DFT results

## Sr3Al2Ge4(110) slab [C2/m, #12], 15.8 Å slab
GGA-PBEsol results
remark: doubtful: the differences between the cells may be largely numerical noise or rounding
work function φ: 3.10 eV

## Ba2IrCuO6 [Fm-3m, #225]
GGA-PBEsol results
density of electronic states g(E) within roughly 0.4 eV on either side of the Fermi level: 0.606 states/eV per atom
spin polarisation of the electronic states near the Fermi level: 10.11 %
largest local spin magnetic moment μ_spin: 1.045 μ_B

## Sc5Ir3 [P63/mcm, #193], neutral Sc_Ir center, cell size N_atoms = 32
HSE06 hybrid DFT results
density of electronic states g(E) within roughly 0.4 eV on either side of the Fermi level: 0.680 states/eV per atom

## UCuAs2 [P4/nmm]
GGA-PBEsol results
ΔE_f: -0.44 eV/atom

## cubic Laves phase TiCo2, Cd_Co center, 1 of 16 replaced
HSE06 hybrid DFT results
density of electronic states g(E) within roughly 0.4 eV on either side of the Fermi level: 0.452 states/eV per atom
spin polarisation of the electronic states near the Fermi level: -1.60 %

## LiLa2AuO2Se2 [P-4m2]
r2SCAN meta-GGA results
mean atomic volume: 19.3 Å³/atom

## HfNi2As2(11-20) slab [P-3m1, #164], 3.9 Å slab
vdW-DF-C09 results
work function φ: 4.63 eV

## Cu2CdGeSe2S2 [Fmm2, #42]
SCAN+rVV10 results
remark: doubtful: it includes the strain energy of another functional's geometry
ΔE_f: -0.44 eV/atom